Calculated properties

formula; system; functional; remark; Δμz of the cell on adsorption, with z along the outward normal and positive meaning positive end outward [e Å]; zero-point energy (ZPE) contribution to the adsorption energy [eV]; harmonic ΔS of adsorption at 250 °C and 1 bar [J/(mol K)]
amorphous SiO2 with 4.1 OH per nm²; (2,4-dimethylpentadienyl)(ethylcyclopentadienyl)ruthenium adsorbed, 1.45 nm² cell; r2SCAN+rVV10; "one patch of a glass that a learned potential made; the slab has a lower form"; 0.28; 0.05; -197